Within r2SCAN+U, the (0001) surface of CdNi2TeO6 (R3) is found to have a γ_surf of 0.85 J/m^2.

Within r2SCAN+rVV10, the (310) surface of Y3NbO (Pm-3m) is found to have a γ_surf of 1.47 J/m^2.

Within r²SCAN, the (110) surface of Ti3O5 (#12) is found to have a γ_surf of 1.02 J/m^2.

Within r²SCAN, the (11-3) surface of La2ZnIrO6 (P21/c) is found to have a γ_surf of 1.26 J/m^2.

The (22-1) surface of NbO(AsO4) (#9) was studied in r²SCAN (remark: may be polar), where its γ_surf equals 1.09 J/m^2.

The (120) surface of AgCu2PS4 (#31) was studied in r2SCAN+rVV10, where its γ_surf equals 0.39 J/m^2.

Within r²SCAN, the (011) surface of ZrTiC (#74) is found to have a γ_surf of 2.33 J/m^2.

The (11-21) surface of beta-MoSi2 (#180) was studied in r²SCAN, where its γ_surf equals 2.08 J/m^2.

Within r²SCAN, the (061) surface of La2Fe2Se5 (#36) (remark: may be polar) is found to have a γ_surf of 0.54 J/m^2.

The (011) surface of Ca2FeCrO5 (#62) was studied in r2SCAN+U, where its γ_surf equals 1.43 J/m^2.

The (110) surface of Sc6Te2S (#14) was studied in r²SCAN, where its γ_surf equals 0.95 J/m^2.

The (11-20) surface of Rb2PtC2 (#164) was studied in r²SCAN, where its γ_surf equals 0.37 J/m^2.

Within r²SCAN, the (301) surface of Cd2GeS4 (#121) is found to have a γ_surf of 0.37 J/m^2.

Within r²SCAN, the (310) surface of Ni4Si (#87) (NM calculation) is found to have a γ_surf of 2.33 J/m^2.

Within r²SCAN, the (301) surface of MgZr2Ga2 (P4/mbm) is found to have a γ_surf of 1.82 J/m^2.

Within r²SCAN, the (210) surface of Ta4SiB (#124) is found to have a γ_surf of 3.28 J/m^2.

Within r2SCAN+rVV10, the (20-3) surface of Ag3Pb2Cl7 (#8) is found to have a γ_surf of 0.43 J/m^2.

Within r2SCAN+U, the (010) surface of TlBa2FeO5 (Cmc21) is found to have a γ_surf of 0.74 J/m^2.

Within r²SCAN, the (021) surface of VWNi6 (Pmm2) is found to have a γ_surf of 2.69 J/m^2.

Within r2SCAN+rVV10, the (102) surface of Cu2BeGeTe4 (#82) (remark: may be polar) is found to have a γ_surf of 0.59 J/m^2.

Within r²SCAN, the (101) surface of Sc2Si3 (#43) is found to have a γ_surf of 1.27 J/m^2.

Within r²SCAN, the (20-1) surface of Ba2Cu2S3 (#12) is found to have a γ_surf of 0.40 J/m^2.

The (100) surface of Ta2Co6B (Fm-3m) was studied in r²SCAN, where its γ_surf equals 2.89 J/m^2.

Within r²SCAN, the (21-30) surface of Li2Pt (#191) is found to have a γ_surf of 0.89 J/m^2.